First-principles data

CeZnGeH in P3m1 was studied in r2SCAN meta-GGA, where its number of 5d electrons per cerium atom in filled states equals 2.2, its occupied Ce 5d band centre relative to the VBM equals -3.07 eV, its number of 4f electrons per cerium atom in filled states equals 1.2, its occupied Ce 4f band centre relative to the VBM equals -0.24 eV, its number of 3d electrons per zinc atom in filled states equals 9.9 and its occupied Zn 3d band centre relative to the VBM equals -7.75 eV.
Cr2MnV3 in No. 123 was studied in r2SCAN meta-GGA, where its theoretical E_gap equals 0.0 eV.
Au4In2Sr3 in No. 12 was studied in r2SCAN meta-GGA, where its shear modulus of elasticity equals 15.0 GPa, its Young's modulus equals 41.0 GPa, its Poisson's coefficient ν equals 0.37, its ρ equals 8.88 g/cc, its incompressibility K equals 50.0 GPa and its Ranganathan–Ostoja-Starzewski anisotropy index equals 1.9.
FeHfNaS3 in No. 2 was studied in r2SCAN shifted to the HSE06 gap, where its refractive index n for 589 nm light polarised at 13° to the c axis equals 2.49, its refractive index n at 13° from [010] (λ = 589 nm) equals 2.50 and its n (λ = 589 nm, E at 31° to a) equals 3.27.
Within r2SCAN meta-GGA, DyNiSb in No. 216 (remark: 4f levels left out) is found to have a hydrostatic pressure coefficient of the energy gap of 6.0 meV/GPa, a theoretical slope of E_g versus the natural logarithm of volume of -0.60 eV, a theoretical slope of the minimum direct gap vs. ln(V/V_0) of -1.74 eV and an incompressibility K of 101 GPa.
Within r2SCAN+rVV10, Ba3ScTe8Y3 in No. 166 is found to have a Ba 5d projected DOS at the Fermi level (states/eV per Ba atom) of 0.43, an Y 4d projected DOS at the Fermi level (states/eV per Y atom) of 0.74, a Sc 3d projected DOS at the Fermi level (states/eV per Sc atom) of 0.87, a Te 5s projected DOS at the Fermi level (states/eV per Te atom) of 0.002 and a Te 5p projected DOS at the Fermi level (states/eV per Te atom) of 0.046.
Within r2SCAN meta-GGA, K2Tl2ZnF6 in C2/m is found to have an energy above the convex hull of 74 meV/atom, an E_coh per atom of 3.59 eV per atom, a ρ of 5.24 g/cc and an E_form (SOC) of -2.407 eV per atom.
Au4Ca3Sn4 in No. 71 was studied in r2SCAN meta-GGA, where its Ca 3d projected DOS at the Fermi level (states/eV per Ca atom) equals 0.37, its Au 5d projected DOS at the Fermi level (states/eV per Au atom) equals 0.070, its Sn 5s projected DOS at the Fermi level (states/eV per Sn atom) equals 0.058 and its Sn 5p projected DOS at the Fermi level (states/eV per Sn atom) equals 0.40.
O12SbSc6 in No. 148 was studied in r2SCAN meta-GGA, where its atomic volume equals 11 Å^3/atom.
Within r2SCAN+rVV10, AuSbTe in P3m1 is found to have an atomic volume of 25 Å^3/atom.
Within r2SCAN+rVV10, C32H20Cl4Cu2N2O8 in No. 12 is found to have an elastic constant C11 of 19.8 GPa, an elastic constant C12 of 3.3 GPa, an elastic constant C13 of 7.9 GPa, an elastic constant C22 of 45.9 GPa, an elastic constant C23 of 5.2 GPa and an elastic constant C33 of 26.9 GPa.
Within r2SCAN meta-GGA, Ba2Ga2O7Si in No. 4 is found to have a Si-site V_zz of -2.59 ×10²¹ V/m² and an EFG asymmetry parameter η at the Si site of 0.10.
C13H14O3 in No. 2 was studied in r2SCAN+rVV10, where its bulk modulus K equals 12 GPa.
Within r2SCAN meta-GGA, rock-salt erbium monoarsenide is found to have a real part of the dielectric constant at a wavelength of 633 nm of 8.2 and an ε″(633 nm) of 11.
Ba2Zn3 in Immm was studied in r2SCAN meta-GGA, where its formation enthalpy equals -0.2 eV per atom.
Within r2SCAN meta-GGA, AgMgPd3 in No. 15 is found to have a plasma frequency of 5.06 eV, a Fermi velocity v_F (rms) of 7.02 ×10⁵ m/s, a λ × ρ_0 of 14.3 ×10⁻¹⁶ Ω m², a lowest plasma frequency ω_p of 4.19 eV, a Drude plasma energy (maximum over directions) of 5.50 eV and an electrical resistivity times electron mean free path (ρ·λ) for transport along the best axis of 11.9 ×10⁻¹⁶ Ω m².